Within DFT (PBEsol), Tl₂BiP₂S₇ in C2/c is found to have a formation energy from the elements of -0.4 eV atom⁻¹.